formula  case  method  remark  result
hydrogen interstitial defect in amorphous In-Ga-Zn oxide of metal composition In:Ga:Zn = 2:1:3  number of atoms: 162, sample index: 1  DD-PBE0 + transition-state theory with r2SCAN prefactors  a learned potential made the glass; the activation energy is too high, to judge by measurements  log10 of the defect's diffusivity in cm²/s (charge +1, at 100 °C) -20.2; log10 of the defect's diffusivity in cm²/s (charge +1, at 200 °C) -16.2; log10 of the defect's diffusivity in cm²/s (charge +1, at 300 °C) -13.7; log10 of the defect's diffusivity in cm²/s (charge +1, at 400 °C) -11.8
oxygen vacancy in low-density amorphous InGaZnO4 (5.24 g/cm³)  number of atoms: 168, sample index: 7  HISS + transition-state theory with r2SCAN prefactors  a learned potential made the glass; not checked against measurements; corrected for the glass's own relaxation; a lower path may be missing  log10 of the defect's diffusivity in cm²/s (at 100 °C, Fermi level at the conduction band minimum, with trapping at charge 0) -30.5; log10 of the defect's diffusivity in cm²/s (at 200 °C, Fermi level at the conduction band minimum, with trapping at charge 0) -24.3; log10 of the defect's diffusivity in cm²/s (at 300 °C, Fermi level at the conduction band minimum, with trapping at charge 0) -20.2; log10 of the defect's diffusivity in cm²/s (at 400 °C, Fermi level at the conduction band minimum, with trapping at charge 0) -17.3
interstitial H in amorphous In-Ga-Zn oxide (In:Ga:Zn = 1:3:6)  154-atom sample no. 1  HISS + transition-state theory with r2SCAN prefactors  a learned potential made the glass; the activation energy is too high, to judge by measurements  log10 of the defect's diffusivity in cm²/s (charge +1, at 100 °C) -18.0; log10 of the defect's diffusivity in cm²/s (charge +1, at 200 °C) -14.5; log10 of the defect's diffusivity in cm²/s (charge +1, at 300 °C) -12.3; log10 of the defect's diffusivity in cm²/s (charge +1, at 400 °C) -10.7
an O vacancy in amorphous In-Ga-Zn oxide (In:Ga:Zn = 5:1:6)  162-atom sample no. 4  HISS + transition-state theory with r2SCAN prefactors  a learned potential made the glass; not checked against measurements  log10 of the defect's diffusivity in cm²/s (at 100 °C, Fermi level at the conduction band minimum, with trapping at charge 0) -18.8; log10 of the defect's diffusivity in cm²/s (at 200 °C, Fermi level at the conduction band minimum, with trapping at charge 0) -15.2; log10 of the defect's diffusivity in cm²/s (at 300 °C, Fermi level at the conduction band minimum, with trapping at charge 0) -12.8; log10 of the defect's diffusivity in cm²/s (at 400 °C, Fermi level at the conduction band minimum, with trapping at charge 0) -11.2
hydrogen interstitial defect in amorphous In-Ga-Zn oxide of metal composition In:Ga:Zn = 4:2:3  number of atoms: 168, sample index: 1  HSE06 + transition-state theory with r2SCAN prefactors  a learned potential made the glass; the activation energy is too high, to judge by measurements; the highest saddle's energy is only estimated  log10 of the defect's diffusivity in cm²/s (charge +1, at 100 °C) -21.3; log10 of the defect's diffusivity in cm²/s (charge +1, at 200 °C) -16.8; log10 of the defect's diffusivity in cm²/s (charge +1, at 300 °C) -13.9; log10 of the defect's diffusivity in cm²/s (charge +1, at 400 °C) -11.9
H interstitial in an amorphous In-Zn mixed oxide (In:Zn = 2:1 by moles of metal)  mean of the samples  HSE06 (relaxed in HSE06) + transition-state theory with r2SCAN prefactors  a learned potential made the glass; the activation energy is too high, to judge by measurements  log10 of the defect's diffusivity in cm²/s (charge +1, at 100 °C) -18.8; log10 of the defect's diffusivity in cm²/s (charge +1, at 200 °C) -15.1; log10 of the defect's diffusivity in cm²/s (charge +1, at 300 °C) -12.7; log10 of the defect's diffusivity in cm²/s (charge +1, at 400 °C) -11.0
interstitial H in amorphous Ga-Zn oxide (Ga:Zn = 1:2)  156-atom sample no. 5  r2SCAN + transition-state theory  a learned potential made the glass; the activation energy is too high, to judge by measurements  log10 of the defect's diffusivity in cm²/s (at 100 °C, Fermi level at the conduction band minimum, with trapping at charge -1) -19.5; log10 of the defect's diffusivity in cm²/s (at 200 °C, Fermi level at the conduction band minimum, with trapping at charge -1) -15.9; log10 of the defect's diffusivity in cm²/s (at 300 °C, Fermi level at the conduction band minimum, with trapping at charge -1) -13.5; log10 of the defect's diffusivity in cm²/s (at 400 °C, Fermi level at the conduction band minimum, with trapping at charge -1) -11.7
oxygen vacancy (V_O) in amorphous gallium zinc oxide with Ga:Zn = 1:5  number of atoms: 150, sample index: 2  HISS + transition-state theory with r2SCAN prefactors  a learned potential made the glass; not checked against measurements  log10 of the defect's diffusivity in cm²/s (charge +2, at 100 °C) -26.0; log10 of the defect's diffusivity in cm²/s (charge +2, at 200 °C) -20.7; log10 of the defect's diffusivity in cm²/s (charge +2, at 300 °C) -17.3; log10 of the defect's diffusivity in cm²/s (charge +2, at 400 °C) -14.8
H at an interstitial site in a-Ga2O3  number of atoms: 180, sample index: 5  DD-PBE0 + transition-state theory with r2SCAN prefactors  a learned potential made the glass; the activation energy is too high, to judge by measurements; the highest saddle's energy is only estimated  log10 of the defect's diffusivity in cm²/s (charge +1, at 100 °C) -20.2; log10 of the defect's diffusivity in cm²/s (charge +1, at 200 °C) -16.2; log10 of the defect's diffusivity in cm²/s (charge +1, at 300 °C) -13.6; log10 of the defect's diffusivity in cm²/s (charge +1, at 400 °C) -11.8
interstitial H in amorphous In-Sn oxide (In:Sn = 9:1)  153-atom sample no. 5  r2SCAN + transition-state theory  a learned potential made the glass; the activation energy is too high, to judge by measurements  log10 of the defect's diffusivity in cm²/s (charge +1, at 100 °C) -18.0; log10 of the defect's diffusivity in cm²/s (charge +1, at 200 °C) -14.7; log10 of the defect's diffusivity in cm²/s (charge +1, at 300 °C) -12.6; log10 of the defect's diffusivity in cm²/s (charge +1, at 400 °C) -11.1
oxygen vacancy (V_O) in amorphous indium gallium oxide with In:Ga = 1:2  number of atoms: 180, sample index: 7  r2SCAN + transition-state theory  a learned potential made the glass; not checked against measurements  log10 of the defect's diffusivity in cm²/s (at 100 °C, Fermi level at the conduction band minimum, with trapping at charge 0) -25.1; log10 of the defect's diffusivity in cm²/s (at 200 °C, Fermi level at the conduction band minimum, with trapping at charge 0) -20.1; log10 of the defect's diffusivity in cm²/s (at 300 °C, Fermi level at the conduction band minimum, with trapping at charge 0) -16.9; log10 of the defect's diffusivity in cm²/s (at 400 °C, Fermi level at the conduction band minimum, with trapping at charge 0) -14.6
an O vacancy in amorphous In-Zn oxide (In:Zn = 1:3)  153-atom sample no. 1  HSE06 + transition-state theory with r2SCAN prefactors  a learned potential made the glass; not checked against measurements  log10 of the defect's diffusivity in cm²/s (charge +2, at 100 °C) -13.2; log10 of the defect's diffusivity in cm²/s (charge +2, at 200 °C) -10.7; log10 of the defect's diffusivity in cm²/s (charge +2, at 300 °C) -9.1; log10 of the defect's diffusivity in cm²/s (charge +2, at 400 °C) -8.1